compound & space group & functional & result \\
\hline
ordered TaGe0.5Si1.5 & P4mm & r2SCAN & mass density 9.64 g/cc; energy above the lowest-energy combination of other phases 115 meV per atom; cohesive energy (E_coh) 5.94 eV atom⁻¹; density of states at the Fermi level 0.26 per eV per atom \\
KZr2Ni2Bi3 & P-3m1 & r2SCAN & mass density 7.86 g/cc; energy above the lowest-energy combination of other phases 120 meV per atom; cohesive energy (E_coh) 3.95 eV atom⁻¹; density of states at the Fermi level 0.34 per eV per atom \\
PrRu4B4 & P42/n & r2SCAN & mass density 8.63 g/cc; energy above the lowest-energy combination of other phases 1 meV per atom; density of states at the Fermi level 0.73 per eV per atom \\
ordered Hf0.5Zr0.5O2 & P2/c & r2SCAN & mass density 7.47 g/cc; energy above the lowest-energy combination of other phases 34 meV per atom; cohesive energy (E_coh) 7.64 eV atom⁻¹ \\
Ni5PdS4 & C2 & r2SCAN & mass density 6.34 g/cc; energy above the lowest-energy combination of other phases 39 meV per atom; cohesive energy (E_coh) 4.28 eV atom⁻¹; density of states at the Fermi level 0.39 per eV per atom \\
PbBi(OH)Te2·2H2O & Cm & optB86b-vdW & mass density 5.60 g/cc; energy above the lowest-energy combination of other phases 50 meV per atom \\
lithium metaantimonate (LiSbO3) & R3c & r2SCAN & mass density 5.74 g/cc; energy above the lowest-energy combination of other phases 20 meV per atom; cohesive energy (E_coh) 4.36 eV atom⁻¹ \\
Sc4SiN3 & P63/mmc & r2SCAN & mass density 3.94 g/cc; energy above the lowest-energy combination of other phases 70 meV per atom; cohesive energy (E_coh) 6.17 eV atom⁻¹; density of states at the Fermi level 0.15 per eV per atom \\
Cs7Cu7O12(O2)2 & P-1 & r2SCAN+U & mass density 4.44 g/cc; energy above the lowest-energy combination of other phases 66 meV per atom \\
PmPd4Hg & F-43m & r2SCAN & mass density 11.73 g/cc; energy above the lowest-energy combination of other phases -31 meV per atom; density of states at the Fermi level 0.41 per eV per atom \\
ordered Hf0.875Ti0.125O2 & F-43m & PBEsol & mass density 9.99 g/cc; energy above the lowest-energy combination of other phases 49 meV per atom \\
CsFe2GeAs & I4mm & r2SCAN & mass density 5.27 g/cc; energy above the lowest-energy combination of other phases 174 meV per atom; cohesive energy (E_coh) 3.49 eV atom⁻¹; density of states at the Fermi level 0.35 per eV per atom \\
Ca4Tm9H4O8F15 & P21/m & r2SCAN & mass density 6.90 g/cc; energy above the lowest-energy combination of other phases 39 meV per atom \\
CaBi2O4 & C2/m & r2SCAN+rVV10 & mass density 7.33 g/cc; energy above the lowest-energy combination of other phases 24 meV per atom; cohesive energy (E_coh) 4.57 eV atom⁻¹ \\
Mo2Ga2C & P63/mmc & r2SCAN & mass density 7.89 g/cc; energy above the lowest-energy combination of other phases 22 meV per atom; cohesive energy (E_coh) 5.06 eV atom⁻¹; density of states at the Fermi level 0.35 per eV per atom \\
NaLiPdH6 & F-43m & r2SCAN+rVV10 & mass density 2.81 g/cc; cohesive energy (E_coh) 2.58 eV atom⁻¹ \\
Tb2Co2GeC & Immm & r2SCAN & mass density 8.58 g/cc; energy above the lowest-energy combination of other phases 61 meV per atom; density of states at the Fermi level 0.63 per eV per atom \\
Ca4SnTe5 & P-3m1 & r2SCAN & mass density 4.64 g/cc; energy above the lowest-energy combination of other phases 33 meV per atom; cohesive energy (E_coh) 3.85 eV atom⁻¹ \\
KZnAs & P63/mmc & r2SCAN+rVV10 & mass density 3.87 g/cc; energy above the lowest-energy combination of other phases -100 meV per atom; cohesive energy (E_coh) 2.48 eV atom⁻¹ \\
Ni3Hf7S14 & P-3 & r2SCAN & mass density 6.81 g/cc; energy above the lowest-energy combination of other phases 47 meV per atom; density of states at the Fermi level 0.11 per eV per atom \\
Ca2Pd2Zn & Immm & r2SCAN & mass density 5.62 g/cc; energy above the lowest-energy combination of other phases -26 meV per atom; cohesive energy (E_coh) 3.47 eV atom⁻¹; density of states at the Fermi level 0.40 per eV per atom \\
In3S2 & C2/m & r2SCAN & mass density 4.77 g/cc; cohesive energy (E_coh) 3.14 eV atom⁻¹ \\
AlAsO3 & R-3 & r2SCAN & mass density 3.81 g/cc; energy above the lowest-energy combination of other phases -2 meV per atom; cohesive energy (E_coh) 5.29 eV atom⁻¹ \\
Hf2BN & Cmcm & r2SCAN & mass density 12.91 g/cc; energy above the lowest-energy combination of other phases 63 meV per atom; cohesive energy (E_coh) 7.27 eV atom⁻¹; density of states at the Fermi level 0.24 per eV per atom \\
Ca3Au7Sn2Ge2 & Imm2 & r2SCAN & mass density 10.57 g/cc; energy above the lowest-energy combination of other phases 11 meV per atom; cohesive energy (E_coh) 3.72 eV atom⁻¹; density of states at the Fermi level 0.34 per eV per atom \\
MgAl4SiP6 & P21 & r2SCAN & mass density 2.32 g/cc; energy above the lowest-energy combination of other phases 17 meV per atom; cohesive energy (E_coh) 4.09 eV atom⁻¹ \\
Hf2ReB2 & P4/mbm & r2SCAN & mass density 14.46 g/cc; energy above the lowest-energy combination of other phases -34 meV per atom; cohesive energy (E_coh) 7.35 eV atom⁻¹; density of states at the Fermi level 0.22 per eV per atom \\
WIrB4 & P-6m2 & r2SCAN & mass density 12.38 g/cc; energy above the lowest-energy combination of other phases 59 meV per atom; cohesive energy (E_coh) 6.88 eV atom⁻¹; density of states at the Fermi level 0.31 per eV per atom \\
Nd4NiMn3O12 & P-1 & r2SCAN+U & mass density 7.04 g/cc; energy above the lowest-energy combination of other phases 3 meV per atom \\
KAlTaN3 & Cc & r2SCAN+rVV10 & mass density 5.54 g/cc; energy above the lowest-energy combination of other phases 85 meV per atom; cohesive energy (E_coh) 5.80 eV atom⁻¹ \\
V2GaN & P63/mmc & r2SCAN & mass density 6.61 g/cc; energy above the lowest-energy combination of other phases 7 meV per atom; cohesive energy (E_coh) 5.11 eV atom⁻¹; density of states at the Fermi level 0.68 per eV per atom \\
Mg3Rh4Al & I41/amd & r2SCAN & mass density 7.44 g/cc; energy above the lowest-energy combination of other phases -1 meV per atom; cohesive energy (E_coh) 4.49 eV atom⁻¹; density of states at the Fermi level 0.38 per eV per atom \\